a rutile TiO2 supercell (8 formula units) with 1 Ga substituting for Ti and 1 Cl for O (single-domain Cm phase, lowest-energy configuration sampled, clamped at its stress-free lattice, 0 K, parent rutile axes ordered a ≤ b) was studied in DFT-PBEsol (remark: the same calculation in r2SCAN+rVV10 missed its lab check; the cell is polar, so this may be a frozen ferroelectric's response; undoped rutile TiO2 comes out much too soft), where its static relative permittivity εr (lowest principal value) equals 27.2, its intermediate principal static relative permittivity equals 83.6 and its largest principal static dielectric constant equals 146.
Within rev-vdW-DF2, H adlayer on the mixed Co/Si-terminated CoSi2(110) surface (slab area 1.21 × 10⁻¹⁴ cm² per cell) (remark: the surface itself rearranges; at best metastable in rev-vdW-DF2) is found to have a work function at a coverage of 23.9 per nm² of 4.41 eV and an average Bader charge per adsorbate at a coverage of 23.9 nm⁻² of -0.42 e.
Within HSE06 (relaxed in HSE06), interstitial fluorine in amorphous indium gallium oxide (In:Ga = 1:2) (fluoride site at q = -1, F–Ga bond lengths 2.01 and 2.05 Å, Fermi level at the CBM, referenced to ½F2) (remark: a learned potential made the glass; not checked against measurements; one site in one model) is found to have an E_f (q = -1) of -3.27 eV.
Within PBEsol ΔSCF on r²SCAN+rVV10 geometries, a surface Al atom (bonded to 6 Ni and 2 Al, and to N of the adsorbate; 0.2 Å above the adsorbate-free surface's top heavy atom) beside intact adsorbed tBuNH2 on bare NiAl(110) (coverage 1.08 per nm²) (remark: its lab check passed, but had no case like this) is found to have an EB(Al 2p3/2) − EB(substrate Al 2p3/2) of 0.37 eV.